First-principles data

* bare TiN(100), (cyclopentadienyl)indium adsorbed on a full inhibitor layer of aniline (bound by aniline → C6H6N* + ½ H2; 4.5 per nm²), 1.78 nm² cell: rev-vdW-DF2//r2SCAN+rVV10 (remark: not checked against measurements; its electronic state is in doubt) molecular adsorption energy (negative if bound) -0.26 eV